Simulation summary

L12 TiPt3 (Pm-3m), at 12 GPa by PET-OMat-S (machine-learned potential) (remark: without LO-TO splitting) -> highest Γ-point phonon frequency 192 cm-1